DFT results

A Hf atom (in C6H17HfN2S; bonded to 2 N and S, and to 2 O of the surface) of the adsorbed product of the step O-Hf(NEtMe)3* + H2S → O-Hf(NEtMe)2(SH)* + HNEtMe (earlier: Hf(NEtMe)4 binds at O-H and loses NEtMe as HNEtMe) on α-cristobalite SiO2(101) with 4.9 Q³ silanols/nm² (at a coverage of 0.61/nm²) was studied in r2SCAN+rVV10 (remark: the product may have lower forms), where its shortest Hf–N bond equals 2.01 Å, its largest bond length d(Hf–N) equals 2.02 Å, its r(Hf-S) equals 2.51 Å, its shortest Hf(adsorbate)–O(surface) bond length equals 1.98 Å, its d_max(Hf–O) to the surface equals 2.49 Å and its height along the surface normal, measured from the adsorbate-free slab's topmost heavy atom equals 1.4 Å. An oxygen divacancy in monoclinic HfO2 (P21/c, #14) (on O bonded to 4 Hf at 2.20 Å on average and O bonded to 4 Hf at 2.20 Å on average, magnetization 1 μB per cell at charge -1 and 0 μB per cell at charge -2) was studied in DD-r2SCAN (remark: the spin is unsure; a lower electronic state was found; such barriers missed their lab check, and real ones can be far lower), where its classical barrier to electron trapping by the defect in charge state -1, from configuration-coordinate curves equals 0.00 eV and its Marcus activation energy for electron capture by the defect in charge state -1 equals 0.00 eV.